Calculated properties

We ran r²SCAN+rVV10 with HSE06 band edges on an interstitial manganese atom in Ge4 S1 Se3 (No. 2) (atomically ordered alloy) (remark: a lower state may be missing; a further charge may be stable) and found that its most positive stable charge state is 2 e and its lowest stable charge state is 0.00 e.

We ran PBEsol + defect scattering theory on interstitial Cl in PtSi (Pnma) (having pushed one Pt off its site) (remark: not checked against measurements; the crystal distorts easily, so it may depend on the cell; less reliable, as a host atom has left its site; may depend on the cell's size) and found that its Δρ0,avg/c in the dilute limit is 68.5 μΩ cm per at.%, its residual resistivity increase per at.% of defects along [100], dilute limit is 71.7 μΩ cm per at.%, its b-axis residual resistivity per atomic percent in the dilute limit is 62.2 μΩ cm per at.% and its residual resistivity increase per at.% of defects along [001], dilute limit is 71.7 μΩ cm per at.%.

When selenium substituting for oxygen in beta-Ga2O3 (No. 12) (on O bonded to 4 Ga at 2.01 Å on average, magnetization 1 μB per cell at charge +5 and 0 μB per cell at charge +4) is calculated with r²SCAN + one-dimensional multiphonon theory with HSE06 coupling (remark: it has rearranged away from the named sites; one charge is never the lowest (negative U); an unsure charge correction; one charge would lose its carrier to a band; from an extrapolated curve; other routes probably dominate; such values missed their lab check badly, and real capture can be far faster), the electron trapping cross-section at 300 K, direct multiphonon mechanism, trap charge +5 before capture is 3e-22 cm².

When an In atom (with a share of the trapped electrons; neighbours O at 2.06, 2.15, 2.28 and 2.52 Å; nearest metal In at 2.83 Å; 3.98 Å from the defect) at interstitial H (charge -1; as a hydroxyl; nearest metals In at 2.6 Å, In at 2.7 Å, In at 2.9 Å, In at 3.2 Å and In at 3.2 Å) in amorphous form of In2O3 is calculated with HSE06 on r²SCAN geometries (remark: such values missed their lab check, which had only other elements; a learned potential made the glass; metals trap two of the electrons, and in HSE06 such forms are almost never as stable as charge +1; includes a lasting rearrangement of the glass), the ¹¹⁵In NQCC (C_Q) is 326 MHz and the asymmetry parameter η of the electric field gradient tensor is 0.67.

We ran r²SCAN on magnesium diffusion by exchange with a vacancy in N1 Ta1 (No. 189) (replacing tantalum, with a tantalum-site vacancy as its partner) and found that its q_Bader(Mg) at the transition state is 1.73 e, its Mg magnetic moment at the saddle point is 0 Bohr magnetons, its relaxation volume ΔV_rel at the transition state is 0.2 Å3 and its shortest Mg–N separation in the transition-state geometry is 2.10 Å.

When Cu on Hf's site in HfSiO4 (I41/amd) (charge 0, spin 3/2, about Cs symmetry, nucleus: Cu with 6 O at 1.98 to 2.18 Å, part of the defect and with the most spin) is calculated with PBEsol on HSE06 geometries (remark: a lower, rearranged state exists; the ground state is unsure), the atomic spin population (Voronoi partitioning) is 0.939 electrons.

When the splitting of surface-bound SiH3Cl into surface-bound SiH2Cl and H on the Ni/Si-terminated (111) face of NiSi already carrying 2.6 PF3 adsorbates per square nanometer (in-plane cell area 1.16 nm²) is calculated with r²SCAN+rVV10//rev-vdW-DF2 (remark: not checked against measurements; an adsorbed state may be short-lived), the energy of reaction with all species adsorbed separately is -1.63 eV.

We ran HSE on germanium substituting for silicon adjacent to tin substituting for silicon in alpha-quartz SiO2 (charge -1, spin 1/2, about C1 symmetry, nucleus: O with 1 Si at 1.61 Å and 1 Ge at 1.75 Å, 3.33 Å from the atom with the most spin) (remark: a lower, rearranged state exists) and found that its l = 1 component of the spin population in the atom's PAW sphere is 0.006 electrons.

When the reaction Hf(tfac)2* + Cl* + Htfac(g) → Hf(tfac)3* + HCl(g) (tfac = trifluoroacetylacetonate) at a top Hf atom (originally bonded to 4 O and 3 Cl) on HfO2(-111) (monoclinic, chlorinated surface, 9.2 Cl/nm²) (surface area of 1.31 nm² per cell) is calculated with rev-vdW-DF2//r²SCAN+rVV10 (remark: not checked against measurements; crowded by its periodic images; includes the strain of a crowded layer; may include a rearrangement of the surface), the reaction energy of ligand uptake is 0.11 eV.

When NO on Cl-precovered Rh(111) (6.0 Cl/nm²) (in-plane cell area 1.01 nm²) is calculated with rev-vdW-DF2, the net charge of the adsorbed species by Bader analysis is -0.44 e, the Δφ on adsorption is 0.22 eV and the highest harmonic wavenumber of the adsorbate is 1512 1/cm.

When zinc substituting for hafnium in Hf1 O4 Zr1 (No. 7) (polar orthorhombic phase, Hf and Zr in alternate (001) planes, charge -1, spin 1/2, about C1 symmetry, nucleus: O with 1 Hf at 2.00 Å, 1 Zr at 2.09 Å and 1 Zn at 2.16 Å, 2.68 Å from the atom with the most spin) is calculated with PBEsol on HSE06 geometries (remark: this charge is never the stable one), the Fermi contact hyperfine coupling a_iso of ¹⁷O is -6.68 MHz, the anisotropic ¹⁷O hyperfine coupling constant b (A∥ = a + 2b) is -15.1 MHz and the atomic spin population (Voronoi partitioning) is 0.097 electrons.

We ran LAK on r²SCAN geometries on crystalline InGaZnO4 (R3m) containing 7.7×10²⁰ cm⁻³ of substitutional W on 6.25% of the Zn positions (Ga and Zn in different layers, q = 0 dopant with periodic images, r2SCAN lattice of the undoped host, site point group 3m, no SOC) (remark: not checked against measurements) and found that its mean energy of the second-lowest majority-spin tungsten d level in the conduction band above the valence band maximum is 4.57 eV, its lower edge of the second-lowest majority-spin W d resonance in the conduction band relative to the valence band maximum is 4.51 eV, its top of the second-lowest majority-spin W d level in the conduction band above the valence band edge is 4.62 eV, its fractional occupancy of the second-lowest W d-derived level in the conduction band, majority spin is 0.0 % and its share on W of the second-lowest majority-spin W d level in the conduction band is 59 %.

When Ca on Ga's site in ZnInGaO4 (R3m) (ordered model, charge -1, no free-carrier scattering, 1e20 defects/cm³, 300 K, relaxation-time approximation) is calculated with r²SCAN + T-matrix and Boltzmann transport (remark: this method missed its lab check on dopants that give free carriers; the defect's scattering is probably a little low; the real, disordered material conducts heat much less well), the phonon mean free path (MFP) at which cumulative κ reaches 50% of the total is 200 nm.

When scandium substituting for zirconium adjacent to tantalum substituting for zirconium in m-ZrO2 (charge +1, spin 1/2, about C1 symmetry, nucleus: O with 3 Zr at 2.06 to 2.16 Å, 2.75 Å from the atom with the most spin) is calculated with r²SCAN on HSE06 geometries, the ¹⁷O quadrupolar coupling constant CQ is 0.81 MHz and the atomic spin population (Voronoi partitioning) is 0.050 electrons.

We ran r²SCAN on an O atom (neighbours Ga at 1.82 Å (which has 4 O), Zn at 1.93 Å (4 O), In at 2.17 Å (4 O); 3.04 Å from the defect) at an O vacancy holding one H (charge 0; as H on metal; the missing O was bonded to 1 In and 2 Zn; nearest metals Zn at 1.7 Å, Zn at 2.0 Å, In at 2.3 Å, Zn at 3.0 Å and Zn at 3.1 Å) in amorphous InGaZnO_x (In/Ga/Zn molar ratio 1/1/2) (remark: a learned potential made the glass; this form is never the stable one in HSE06) and found that its s contribution to the local spin moment in the PAW sphere is 0.011 electrons and its p contribution to the atom's net spin in its projector augmented-wave (PAW) sphere is 0.107 electrons.

We ran G0W0@ωB97X-D3(BJ)//ωB97X-D3(BJ) on gaseous BMe2(tBu) (name: (tert-butyl)dimethylborane) (remark: not checked against measurements) and found that its vertical ionization energy from occupied level 13 (counted from the HOMO, degenerate levels as one) is 21.8 eV, its vertical ionization energy from occupied level 14 (counted from the HOMO, degenerate levels as one) is 22.3 eV, its vertical ionization energy from occupied level 15 (counted from the HOMO, degenerate levels as one) is 22.8 eV and its vertical ionization energy from occupied level 16 (counted from the HOMO, degenerate levels as one) is 25.2 eV.